DFT results

Formula, System, Method, Wiberg bond index of the In–P bond to the leaving group, Intrinsic atomic orbital (IAO) charge on the In center [e], IAO charge on the leaving P [e]
first TS of acid hydrolysis of the In–P bond of In(OH)2(H2O)–PH2 (InP cluster model) with H3O⁺ in aqueous solution, "2 further explicit waters, etchant at 1 mol/L, hydrolysis; at this point: 3 H transfers", ωB97M-V/SMD//B3LYP-D4, 0.73, 1.45, -0.04